{"compound": "cubic Laves phase GdIr2", "method": "vdW-DF3-opt2", "magnetization M [μB per atom]": 2.34, "expt.": "saturation moment per atom 2.28 μB (cubic Laves)"}
{"compound": "GdFe3(BO3)4", "space_group": "R32, no. 155", "method": "BEEF-vdW", "spin contribution to the Gd magnetic moment [Bohr magnetons]": 6.84, "spin contribution to the Fe magnetic moment [Bohr magnetons]": 3.83}
{"compound": "Hg7InS6Cl5", "space_group": "P-1, no. 2", "method": "revPBE", "remark": "it relaxed far from the starting structure", "E_form [eV per atom]": -0.37}
{"compound": "orthorhombic EuMnO3", "method": "r2SCAN", "magnetization M [μB per atom]": 0.57}